{"formula": "ZrCpCl3* + AlCl₂* → ZrCpCl2* + AlCl₃* on Al-terminated D0_23-ZrAl₃(110)", "xc": "rev-vdW-DF2", "remark": "this method missed its lab check; no saddle was found on the path", "maximum energy along the proposed reaction path, relative to the separately adsorbed reactants [eV]": 0.09}
{"formula": "reaction ScCp2Cl* + Si* → ScCp2* + SiCl* on Sc/Si-terminated ScSi(010) (axes c < a < b)", "xc": "rev-vdW-DF2", "remark": "this method missed its lab check; no saddle, and the path may rise further", "maximum energy along the proposed reaction path, relative to the separately adsorbed reactants [eV]": 2.49}